formula; symmetry; theory; average nearest-neighbor distance at the 5-coordinate Sn site [angstrom]
HfSnO4; P2_1/m, monoclinic; DFT-PBE; 2.116
HfSn3O8; Pm, monoclinic; DFT-PBEsol; 2.062